compound & symmetry & system & functional & remark & result \\
\hline
aminated monoclinic HfO₂(001) with 3.8 bridging NH₂ and 3.8 bridging OH per nm² & - & band of the wag of NH2 bonded to two Hf (mixed with the twist of NH2 bonded to two Hf; one mode per cell) at the reacting site before the step N-H* + SiMe3(NMe2) → N-SiMe3* + HNMe2, 1.1 nm² supercell & r2SCAN+rVV10 & - & band composition (share of the assigned motion) 78 % \\
ZnO, layered hexagonal, buckling suppressed by constraint, Ca dopant on 8.33% of cation sites & - & +3% biaxial strain relative to the wurtzite phase's (0001) plane, one Zn₄₄Ca₄O₄₈ SQS cell & r2SCAN+rVV10 & - & average Bader charge of Zn 1.30 e; average Bader charge of Ca 1.52 e; average Bader charge of O -1.32 e \\
molybdenum mononitride (MoN) & Pnma & diffusion of interstitial Ge, lattice constants b < c < a & DFT (r2SCAN) & not checked against measurements; the perfect host can distort, which makes this less sure & activation energy for migration in the [010] direction 2.91 eV; Em in the (100) plane 2.95 eV; upper bound on the migration barrier for three-dimensional diffusion 3.37 eV; formation energy of the highest transition state for Ge migration, referenced to bulk Ge 10.35 eV; true interstitial energy above the ground-state configuration on a host lattice site 1.82 eV; direct interstitial hopping barrier (no intermediate substitutional configuration) 3.35 eV \\
bare (110)-oriented copper surface & - & ordered monolayer of the amine C18H39N (R-NH2 → RNH2*, R = octadecyl), 3.72 molecules/nm², 1 per cell & optB88-vdW on rev-vdW-DF2 geometries & not checked against measurements; noisy by about 0.05 eV & substrate workfunction (WF) before SAM deposition 4.76 eV \\
monoclinic ZrO2 & P21/c & Cl on O's site, on the O site with 3 Zr neighbours at a mean 2.09 Å, net spin 0 μB at charge +3 and 1 μB at charge +2, in a metastable form at charge +2 & HISS & it has rearranged away from the named sites; the same atoms are lower as another defect; one charge is never the lowest (negative U); the host also self-traps holes; such values missed their lab check & vertical absorption energy for exciting a valence band electron to the defect at charge +3 5.04 eV \\
bare (111)-oriented aluminum surface & - & ordered monolayer of the alcohol C10H5F17O (R-OH → RO* + ½ H2, R = 1H,1H,2H,2H-perfluorodecyl) & rev-vdW-DF2 & this kind of calculation missed its lab check & packing density with the lowest energy per molecule among 2.42, 2.9 and 3.63 2.42 molecules/nm² \\
reactant complex of the gas-phase insertion MoHCp(CO)3 + SiF2 → Mo(SiHF2)Cp(CO)3 & - & singlet state & PBE0-D3(BJ)//ωB97X-D3(BJ) & not checked against measurements & ΔH_298 with respect to the isolated reactants -34.1 kJ/mol \\
amorphous InGaZnO_x (In/Ga/Zn molar ratio 4/1/1) & - & O atom (neighbours Ga at 1.85 Å (which has 4 O), In at 2.10 Å (4 O), In at 2.49 Å (6 O)), quenched structure 7, no defects, broadening of 1 eV, energy axis shifted so the ZnO peak matches experiment & r2SCAN with half a core hole & not checked against measurements; a learned potential made the glass & O K-edge XAS peak cross-section (1st of 2 peaks) 1.17 Mb; X-ray absorption cross-section σ at the 2nd of 2 O K-edge peaks 0.62 Mb \\
In-Zn-O in the amorphous phase (In:Zn at. ratio 5:1) & - & O atom (neighbours In at 2.08 Å (which has 6 O), In at 2.09 Å (5 O), In at 2.17 Å (5 O); 2.35 Å from the defect) at interstitial H (charge -1; as H on metal; nearest metals Zn at 1.7 Å, In at 1.9 Å, In at 2.3 Å, In at 3.1 Å and In at 3.4 Å) & DFT (r2SCAN) & not checked against measurements; a learned potential made the glass; usually not the lowest form at this charge; without the cell's charged background, about 0.2 eV higher per unit of positive charge; with the core hole its sign may differ & initial-state contribution to the O 1s binding energy shift from the average over O atoms in the defect-free film -0.42 eV; initial-state O 1s core-level binding energy shift relative to the same atom in the defect-free structure -0.51 eV \\
wurtzite AlN with Si on 6.25% of the cation sites and compensating vacancies on 2.08% of the cation sites & - & (0001) film at +3% biaxial strain, one quasi-random Al44Si3N48 cell, lowest unconstrained path found for polarization reversal in 48 formula units & DFT (LDA) & not checked against measurements & ferroelectric switching barrier 60.2 meV per formula unit \\
In-Zn-O in the amorphous phase (In:Zn at. ratio 1:1) & - & Zn atom (bonded to 4 O; 3.57 Å from the defect) at an O vacancy holding one H (charge +1; as H on metal; the missing O was bonded to 2 In and 2 Zn; nearest metals Zn at 1.9 Å, In at 2.1 Å, In at 2.2 Å, Zn at 2.3 Å and Zn at 3.0 Å) & HSE06 on r2SCAN geometries & such values missed their lab check; a learned potential made the glass & ⁶⁷Zn quadrupolar coupling constant C_Q 21.4 MHz \\
In-Zn-O in the amorphous phase (In:Zn at. ratio 2:1) & - & O atom (neighbours Zn at 1.99 Å (which has 4 O), In at 2.03 Å (5 O), In at 2.09 Å (6 O), In at 2.23 Å (6 O)), quenched structure 6, no defects, broadening of 1 eV, energy axis shifted so the ZnO peak matches experiment & r2SCAN with half a core hole & such values missed their lab check; a learned potential made the glass & photon energy at which the O K-edge absorption cross section first reaches 0.25 Mb 531.88 eV; center of gravity of the O K-edge absorption from 528 to 548 eV 538.96 eV; O K-edge NEXAFS peak position (1st of 3) 533.9 eV; E_peak (O K-edge XAS, 2nd of 3 peaks) 536.4 eV; photon energy at the 3rd of 3 O K-edge absorption maxima 539.5 eV \\
gas-phase protolysis MoHCp(CO)3 + HCOOH → Mo(HCOO)Cp(CO)3 + H2 & - & - & transition-state theory with Eckart tunneling on ωB97M-V//ωB97X-D3(BJ) & this method missed its lab check on rates & log10(k∞/k_coll) at 100 °C -28.4; log10(k∞/k_coll) at 200 °C -23.5; log10(k∞/k_coll) at 300 °C -20.2; log10(k∞/k_coll) at 400 °C -17.9 \\
Si(CH₃)(OH)₂–OSiH₃ + OH⁻(aq) (Si–O cleavage, low-k SiCOH cluster model) & - & 6 extra explicit H2O, [etchant] = 1 M, associative pathway & PBE0-D3(BJ)/SMD//B3LYP-D4 & this method missed its lab check; the change with temperature is unreliable & log10 of the reaction rate per bond in 1/s from the Eyring equation at 80 °C with 1 M etchant 2.7 \\
on Rh(100), the step BH₂OC(CH₃)(CHC(CH₃)(O))(a) → acac(a) + BH₂(a) & - & acac: acetylacetonate & harmonic transition-state theory on rev-vdW-DF2 & this method missed its lab check on barriers; a lower, chelated state may have been missed; further bonds break past the saddle & log10 of the rate constant of the forward reaction in s⁻¹ at 200 °C 4.8; log10 of the rate constant of the forward reaction in s⁻¹ at 300 °C 6.3; log10 of the rate constant of the forward reaction in s⁻¹ at 400 °C 7.3 \\
gas-phase conversion of MoCl₄ to MoBrCl₃ via protonolysis by HBr with release of HCl & - & - & CCSD(T)//ωB97X-D3(BJ) & the same calculation in ωB97M-V missed its lab check on transition metals' reaction enthalpies & ΔH_rxn at 298 K -10.5 kJ/mol \\